{"compound": "trigonal BiTi2O6", "space_group": "P-31m", "method": "r2SCAN+rVV10", "theoretical density [g/cm3]": 6.28, "signed distance to the hull of all other phases (positive above) [meV per atom]": 28, "atomization energy per atom [eV atom⁻¹]": 5.91}
{"compound": "rhombohedral AlTiN", "space_group": "R-3m", "method": "r2SCAN meta-GGA", "theoretical density [g/cm3]": 4.31, "atomization energy per atom [eV atom⁻¹]": 5.61, "density of states at the Fermi level [per eV per atom]": 0.382}